Computed values

With rev-vdW-DF2//r2SCAN+rVV10, we obtain for a neutral S atom on Si's site in clean Si(001)-2×1, with its top layer of P (2.36 nm² cell) (remark: r2SCAN+rVV10 missed its lab check; may include the trapping of the dopant's carrier) a segregation energy from the ninth atomic layer to the third atomic layer (under a dimer row) (negative if favourable) of -0.12 eV, a segregation energy from the ninth atomic layer to the fourth atomic layer (under a dimer row) (negative if favourable) of -0.01 eV and a segregation energy from the ninth atomic layer to the sixth atomic layer (negative if favourable) of -0.01 eV.